- La2PtAu3Ga4 [P-4m2]: r2SCAN interband ε2 (3 eV) 7.6, interband ε2 (5 eV) 7.6
- Rb3NpGe2O8 [C2/m]: r²SCAN+U electrons per atom (filled shells, Rb 4p) 6.0, band centre from the valence band top (filled shells, Rb 4p) -9.56 eV, electrons per atom (filled shells, Np 6d) 1.6, band centre from the valence band top (filled shells, Np 6d) -3.78 eV, electrons per atom (filled shells, Np 5f) 3.6, band centre from the valence band top (filled shells, Np 5f) -1.49 eV
- TiPd5Cu2 [I4/mmm, No. 139]: r2SCAN plasma frequency 2.70 eV, rms Fermi velocity 3.77 ×10⁵ m/s, resistivity times mean free path 31.9 ×10⁻¹⁶ Ω m², lowest plasma frequency 2.37 eV, highest plasma frequency 3.26 eV, resistivity times mean free path along best axis 25.0 ×10⁻¹⁶ Ω m²
- Sr2SeO5 [I4mm, No. 107]: r2SCAN hole mass (in the ab plane) 2.0 m_e, hole mass (along c) 11 m_e